{"compound": "Si0.5Ge0.5(100)-(2×1) surface, each dimer atom capped by one H", "system": "etch step (*Si)2(*SiH)GeH + H2O(g) → (*Si)(*SiH)GeH(OH) + *SiH (H2O breaking the Ge-Si back bond), initial first coordination shell of one Ge: H at 1.54 Å and Si at 2.40, 2.41, 2.44 Å, in-plane cell area 1.22 nm²", "method": "transition-state theory on ωB97M-V//r2SCAN+rVV10 with a CCSD(T) cluster correction", "remark": "r2SCAN+rVV10 missed its lab check on barriers; one random arrangement of the alloy", "log10 of the pseudo-first-order rate constant in s⁻¹ per free site, from the gas at 1 Torr and 25 °C": -28.8, "log10 of the pseudo-first-order rate constant in s⁻¹ per free site, from the gas at 1 Torr and 250 °C": -15.4, "log10 of the pseudo-first-order rate constant in s⁻¹ per free site, from the gas at 1 Torr and 600 °C": -8.2, "log10 of the kinetic constant in s⁻¹ for the adsorbed molecule passing over the barrier at 25 °C": -22.8, "log10 of the kinetic constant in s⁻¹ for the adsorbed molecule passing over the barrier at 250 °C": -8.2}